Computed values

[rVV10] trigonal HfTiSe₃Te (space group No. 156): heat of formation = -1.02 eV atom⁻¹